Calculated properties

Formula, Case, Method, Remark, Δμ_spin of the ferromagnetic slab (coated − uncoated) [μB per molecule]
unmodified nickel (111), "ordered monolayer of the carboxylic acid C12H25NO2 (R-COOH → RCOO* + ½ H2, R = 11-aminoundecyl), 3.85 molecules per nm², 1 per cell", r²SCAN+rVV10 on rev-vdW-DF2 geometries, not checked against measurements; uncertain by about 0.2 μB, 0.2